Formula  Space group  Case  Theory  Remark  E_surf [J/m^2]
NbP (niobium phosphide)  I4_1md, no. 109  (100) surface plane, 10.0 Å slab  DFT (r2SCAN)  doubtful: it includes the strain energy of another functional's geometry  2.78